At the r2SCAN+rVV10 level, a surface N atom (bonded to H and 3 Al; level with the adsorbate-free surface's top heavy atom) beside reacted iPrOH (split into C3H7O (on Al) and H (on N)) on pristine AlN (10-10) facet (at a coverage of 1.08/nm²) (remark: other products may be lower) shows a N-H bond distance of 1.02 Å, a shortest N–Al bond length of 1.87 Å and a maximum bond distance r$_{max}$(N–Al) of 1.92 Å.

According to r2SCAN+rVV10, a surface N atom (bonded to 2 H and Si, and to Mg of the adsorbate; level with the adsorbate-free surface's top heavy atom; one of 2 alike) beside the adsorbed product of the step N-H* + MgCp2 → N-Mg(C5H5)* + CpH on β-Si$_{3}$N$_{4}$ (0001) facet functionalized with NH$_{2}$ at 6.0/nm² and NH at 6.0/nm² (at a coverage of 0.67/nm²) (remark: the product may have lower forms) has a N-H bond distance of 1.02 Å, a N-Si bond distance of 1.77 Å and a distance from surface N to the bonded Mg atom of the adsorbate of 2.22 Å.

At the r2SCAN+rVV10 level, an N atom (in C12H33N4Zr; bonded to H, 2 C and Zr; donating an H bond to O) of reacted Zr(NEtMe)4 (turned into C12H33N4Zr (with H from the slab, on O)) on α-quartz SiO$_{2}$(0001) with a geminal silanol density of 9.7 nm⁻² (at a coverage of 0.70/nm²) (remark: other products may be lower) shows a N-H bond distance of 1.02 Å, a N-C bond distance of 1.48 Å, a N-Zr bond distance of 2.41 Å, a H···acceptor distance of the hydrogen bond donated to O of 2.04 Å and a height h above the top non-H atom of the adsorbate-free slab of 2.3 Å.

At the r2SCAN+rVV10 level, an N atom (bonded to H and 2 C; donating an H bond to O) of intact adsorbed imidazole on a-HfO$_{2}$ (6.7 OH/nm²) (at a coverage of 0.84/nm²) (remark: one small patch, and a learned potential made the glass) shows a N-H bond distance of 1.01 Å, a shortest N–C bond length of 1.35 Å, a maximum bond distance r$_{max}$(N–C) of 1.38 Å, a H···acceptor distance of the hydrogen bond donated to O of 2.22 Å and a height h above the top non-H atom of the adsorbate-free slab of -0.5 Å.

According to r2SCAN+rVV10, an N atom (bonded to H, C and N, and to Ru of the surface) of intact adsorbed 1,2,4-triazole on clean Ru(0001) (at a coverage of 0.99/nm²) has a N-H bond distance of 1.02 Å, a N-C bond distance of 1.45 Å, an interatomic distance between bonded N atoms of 1.45 Å, a length of the N-Ru bond to the substrate of 2.12 Å and a height h above the top non-H atom of the adsorbate-free slab of 2.0 Å.